DFT results

mBJ predicts that θ-aluminum oxide (C2/m, No. 12) (-2% uniaxial deformation along [001]) has a harmonic mean of the directional hole effective masses of 4.088 m_e. DFT-PBEsol predicts that monoclinic GeHf<sub>2</sub>N<sub>4</sub> (Pm, No. 6) (remark: doubtful) has a harmonic mean of the directional hole effective masses of 2.024 m_e. DFT-PBEsol gives cubic ordered Ge<sub>2.5</sub>Si<sub>0.5</sub>N<sub>4</sub> (F-43m, No. 216) (+1.5% uniaxial deformation along [111]) (remark: doubtful) a harmonic mean of the directional hole effective masses of 0.698 m_e. DFT (LDA) gives a sheet of SnGeSb4Te8 (+1% biaxial strain in its plane) a harmonic mean of the directional hole effective masses of 0.350 m_e, a strain-induced change in total energy of 1.604 meV per atom and a mean in-plane 2D stress (positive = tensile) of 1.123 N/m.